| Crystal | Space group | Case | Functional | Result |
|---|---|---|---|---|
| InGeS3 | P-31m | neutral In vacancy, In-rich | r2SCAN+rVV10 | unrelaxed formation energy 5.61 eV |
| CeRh3 | Pm-3m | neutral Ce vacancy, Ce-rich | r2SCAN | unrelaxed formation energy 5.75 eV |
| 19H-CSi | P3m1, no. 156 | neutral Si vacancy, Wyckoff position 1c at (2/3, 1/3, 0.95), Si-rich limit | r2SCAN | unrelaxed formation energy 8.37 eV; change of net moment 0.0 μB |
| Ag2CdSiSeS3 | Cm | neutral Cd vacancy, Cd-rich | r2SCAN | unrelaxed formation energy 3.19 eV |
| CoS8Ti4 | C2/m, no. 12 | neutral Ti vacancy, Wyck. 4h, x/a = 0, y/b = 0.26, z/c = 0.5, Ti-rich chemical potentials | r2SCAN | unrelaxed formation energy 6.04 eV |
| Bi2O9Se3 | P21/c, no. 14 | neutral Se vacancy, 4e (0.07, 0.72, 0.12), Se-rich environment | r2SCAN | unrelaxed formation energy 8.57 eV; change of net moment 2 μB |
| BiFS2Sr | P4/nmm, no. 129 | neutral S vacancy, Wyckoff 2c, x = 0.25, y = 0.25, z = 0.39, sulfur-rich | r2SCAN+rVV10 | unrelaxed formation energy 2.30 eV |
| MgSb2O4 | P42/mbc | neutral Mg vacancy, Mg-rich | r2SCAN | unrelaxed formation energy 10.19 eV |
| In4Sn3O12 | P1 | neutral Sn vacancy, site 1a at 0.79 0.37 0.72, Sn-rich | r2SCAN | unrelaxed formation energy 12.55 eV; change of net moment 2 μB |
| Fe2AlSi | P4/mmm | neutral Si vacancy, Si-rich | r2SCAN | unrelaxed formation energy 2.37 eV |
| Nb5Ru4Si4 | I4/m, no. 87 | neutral Nb vacancy, 2a site (0, 0, 0), Nb-rich conditions | r2SCAN | unrelaxed formation energy 3.87 eV |
| GaO4Ru | P21/c, no. 14 | neutral Ru vacancy, Ru-rich | r2SCAN | unrelaxed formation energy 10.57 eV |
| CrNb4S8 | P63/mmc, no. 194 | neutral Nb vacancy, 2b site (0, 0, 0.25), under Nb-rich conditions | r2SCAN | unrelaxed formation energy 5.81 eV |
| La6Mg23Sb | Fm-3m, no. 225 | neutral La vacancy, La-rich | r2SCAN | unrelaxed formation energy 2.85 eV |
| delafossite AlCuO2 | R-3m, no. 166 | neutral Al vacancy, Al-rich | r2SCAN | unrelaxed formation energy 11.14 eV |
| NiS5Ta2 | Cmcm, no. 63 | neutral Ta vacancy, Ta-rich | r2SCAN+rVV10 | unrelaxed formation energy 6.83 eV |